First-principles data

amorphous InGaZnO4 quenched at 3 K/ps, O atom (bonded to 2 In and 1 Ga; to 2 In, 1 Ga and 1 Zn without the defect; 2.96 Å from the defect) at interstitial H (charge -1; as H on metal; nearest metals Zn at 1.5 Å, Ga at 2.5 Å, Ga at 2.7 Å, In at 2.9 Å and Ga at 3.0 Å) by HSE06 on r2SCAN geometries (remark: such values missed their lab check; a learned potential made the glass; usually not the lowest form at this charge; includes a lasting rearrangement of the glass) -> quadrupole coupling C_Q of ¹⁷O 5.01 MHz